DFT results

* MgNiIn₄ in P4/mmm: r2SCAN+rVV10, for the best-conducting or the mean polarisation energy of the first plasmon for the polarisation of highest conductivity or averaged over polarisations 11.76 eV